the aqueous cleavage of the Sn-O bond of Sn(OH)-OSnOH (a cluster model of SnO) by H3PO4, 3 further explicit waters, etchant at 1 mol/L, a path on which the metal first binds the new group by r2SCAN-D4/SMD//B3LYP-D4 (remark: this method missed its lab check; the change with temperature is unreliable; rough, as its top isn't a saddle; the metal has fewer neighbors than in many solids, so may react far more easily than its film; the metal may hold too few waters; ωB97M-V's barriers on metals are below measured ones; forms with a further bridge, which can be much lower, were left out) → log10 of the Eyring rate constant per bond (s⁻¹) at 80 °C and 1 M etchant 9.3, log10 of the Eyring rate constant per bond (s⁻¹) at 160 °C and 1 M etchant 9.7